1. tetragonal ZnAg<sub>2</sub>SiS<sub>4</sub> (I-4), -3% biaxial strain in the (001) plane: DFT (PBEsol) (remark: doubtful) harmonic average of the effective mass of holes over crystal directions 1.036 m0
2. orthorhombic Cr<sub>2</sub>TaBC (Pmc2<sub>1</sub>), on the lattice of TaMo2BC: DFT (PBEsol) DOS within ~0.2 eV of E<sub>F</sub> 0.906 states/eV per atom, near-E<sub>F</sub> spin polarization 2.82 %, highest spin magnetic moment among all atomic sites 0.246 μB